Calculated properties

## hexagonal CuHf5Sn3 in P63/mcm, under 8 GPa
SevenNet-l3i5 (machine-learned potential) results
average volume per atom: 19.5 Å3/atom

## cubic AgF6K2Tl in Fm-3m
PBEsol results
average volume per atom: 18.0 Å3/atom